DFT results

DFT-r2SCAN gives Ga6La5Ca [Cmmm] an average Bader volume per Ca atom of 14.8 Å3, an average Bader volume per La atom of 24.8 Å3 and an average Bader volume per Ga atom of 29.7 Å3.
r2SCAN+rVV10 predicts that SnTe (stannous telluride) [Pnma] has an average Bader volume per Sn atom of 26.8 Å3 and an average Bader volume per Te atom of 37.6 Å3.